Within r2SCAN+rVV10 with PBEsol's Born charges and ε∞, Al-doped rutile TiO2 with 2 Al replacing Ti and 1 O vacancy per 8 formula units (energetically most favorable arrangement found, (110) epilayer strained to match IrO2, Cm space group, axes of the rutile parent cell with a ≤ b, single-domain fixed-cell response at 0 K) (remark: this method missed its lab check; the cell is polar, so this may be a frozen ferroelectric's response; undoped rutile TiO2 comes out much too soft) is found to have a lowest principal static k-value of 27.8, an intermediate principal static relative permittivity of 37.7 and a maximum static dielectric eigenvalue ε_max of 41.6.
O2 adsorbed on a free-standing hexagonal BN monolayer (not dissociated, surface concentration 0.74E14 cm-2) was studied in HSE06-D3//r2SCAN+rVV10 (remark: not checked against measurements), where its adsorption energy, negative when adsorption is favourable equals -0.09 eV.
Within PBEsol on r2SCAN+rVV10 geometries, a substrate-free ZrO2 film with a thickness of 4 cation layers, cut parallel to the (111) plane of the polar Pca21 crystal (polar axis along c, 4 H2O adsorbed on each surface and 1 H⁺ transferred from the positive to the negative surface per 46 Å² cell) (remark: not checked against measurements; some molecules are loosely bound and turn easily; sensitive to the arrangement of H) is found to have an E_vac(P+ face) − E_vac(P− face) of 0.78 eV.
Sc,Ta-codoped polar orthorhombic ZrO2 (Pca2₁) with 6.25% Sc and 6.25% Ta on the cation sites (no applied stress, one quasirandom Zr28Sc2Ta2O64 supercell, single-domain homogeneous reversal by way of the T phase (P4_2/nmc)) was studied in DFT (r2SCAN) (remark: the same calculation in r2SCAN+rVV10 missed its lab check; real films switch at far lower fields), where its Ec,int from the path's maximum slope, forward direction equals 9.6 MV/cm and its Ec (intrinsic, max. path slope, backward) equals 11.2 MV/cm.
Within PBEsol ΔSCF on r2SCAN geometries, Al on Ge's site next to P on Ge's site in diamond-cubic Ge (Fd-3m) (at the measured lattice, charge 0, atom: P with 3 Ge at 2.40 to 2.41 Å and 1 Al at 2.41 Å, part of the defect) (remark: such values missed their lab check, which had only other elements; one k-point can split like atoms by about 0.3 eV; less sure, as charge may have moved towards the hole) is found to have a P 2p binding energy minus that of phosphorus substituting for germanium in charge state +1 of -0.48 eV.
Within ωB97M-V//ωB97X-D3(BJ), the gas-phase reaction POBr3⁻ → PBr3⁻ + O (remark: not checked against measurements) is found to have a dissociation energy at 0 K of 5.67 eV.
Within DFT (r2SCAN), a N–N defect pair (N_O–N_O) in bixbyite In2O3 (ground-state configuration in each charge state) (remark: the supercell may bias an open shell's anisotropy; not checked against measurements) is found to have a minimum dE_f/dε over defect orientations for biaxial tensile strain in the (001) plane, q = +3, EF at the VBM of -185 meV/%, a maximum dE_f/dε over defect orientations for biaxial tensile strain in the (001) plane, q = +3, EF at the VBM of -101 meV/%, a rate of change of the formation energy with uniaxial-stress tensile strain along [110], q = +3, Fermi energy at the valence band edge, lowest value over orientations of -68 meV/% and a formation energy change per unit tensile strain under [110] uniaxial stress, highest value over orientations, q = +3, EF at the valence band maximum of -1 meV/%.
Within DFT (LDA), layered hexagonal (held flat) Al0.75Sc0.25N with Y on 16.7% of the cation sites (clamped to the wurtzite phase's (0001) plane at 0% biaxial strain, one quasi-random Al28Sc12Y8N48 cell) (remark: not checked against measurements) is found to have an a-axis lattice constant of 3.335 Å and a lattice parameter c of 4.547 Å.